DFT results

| crystal | symmetry | case | functional | density of electronic states g(E) within roughly 0.4 eV on either side of the Fermi level [states/eV per atom] |
|---|---|---|---|---|
| Al3Ru6TaTi2 | P-3m1, #164 | neutral aluminum vacancy (site 1 of 2), 36-atom cell | SCAN+rVV10 | 0.690 |